Within r2SCAN, one extra Sb atom in RuSi (space group Pm3̄m, No. 221) (having replaced one Si by kick-out, that Si pushed off its site) is found to have a local magnetic moment on Sb of 0 μB, a relaxation volume of 34.2 Å³, a d_min(Sb-Ru) of 2.62 Å and a d_min(Sb-Si) of 2.79 Å. Vacancy-mediated migration of Sb in Ti₅Si₃ (space group P6₃/mcm, No. 193) (starting from an Sb_Ti–V_Ti pair, whose minimum-energy arrangement puts Sb on the Si sublattice) was studied in r2SCAN, where its magnetic moment of Sb in the lowest-energy state equals 0 μB, its relaxation volume in the lowest-energy state equals -1.4 Å³, its nearest antimony-titanium separation in the lowest-energy state equals 2.66 Å and its nearest antimony-silicon separation in the lowest-energy state equals 2.79 Å. Within r2SCAN, Al-site Sb in V₂AlC (space group P6₃/mmc, No. 194) is found to have a local magnetic moment on Sb of 0 μB, a relaxation volume of 5.1 Å³, a d_min(Sb-V) of 2.73 Å and a d_min(Sb-Al) of 2.98 Å.